DFT results

* trigonal Li2TiN2 (lithium titanium nitride) (P-3m1, #164), (11-20) slab, slab thickness = 6.1 Å: PET-OMat-S (machine-learned potential) surface energy 1.29 J/m²
* hexagonal W-Ni compound WNi2(10-10) (P6/mmm, #191), slab thickness = 7.0 Å: MEAM (force field) surface energy 4.32 J/m²
* orthorhombic Ta-W-Mo compound TaWMo2(010) (Immm, #71), slab thickness = 9.0 Å: DFT (LDA) (remark: doubtful: it includes the strain energy of another functional's geometry) surface energy 3.23 J/m²
* monoclinic Ag2Te2Se(100) (C2/m, #12), slab thickness = 6.9 Å: DFT-r2SCAN surface energy 0.46 J/m²
* BSi2As (I-42d), (110) surface, 3.6 Å film: PET-MAD-S 1.6 (machine-learned potential) surface energy 1.24 J/m²
* Ba2N2F (C2/c), (010) surface, 8.2 Å film: PET-MAD-S 1.6 (machine-learned potential) surface energy 0.61 J/m²
* tetragonal Mg-Bi compound Mg8Bi(101) (I4/mmm, #139), slab thickness = 12.1 Å: r2SCAN+D3(BJ) surface energy 0.86 J/m²
* monoclinic NaPSe3(010) (C2/m, #12), slab thickness = 15.3 Å: DFT-r2SCAN surface energy 0.21 J/m²
* CaCuAs (P-6m2), (11-20) surface, 8.1 Å film: DFT-HSE06 (remark: doubtful: it includes the strain energy of another functional's geometry) surface energy 0.97 J/m²
* tetragonal Pt-Ni-Cu-Al compound PtNi2CuAl4(110) (P4mm, #99), slab thickness = 8.2 Å: SG4 (remark: doubtful: it includes the strain energy of another functional's geometry) surface energy 1.57 J/m²
* orthorhombic Ag-In-Bi compound AgInBi(100) (Immm, #71), slab thickness = 8.3 Å: DFT-HSE06 (remark: doubtful: it includes the strain energy of another functional's geometry) surface energy 0.54 J/m²
* Ag7Al (I4/mmm), (100) surface, 4.0 Å film: DFT-HSE06 (remark: doubtful: it includes the strain energy of another functional's geometry) surface energy 0.91 J/m²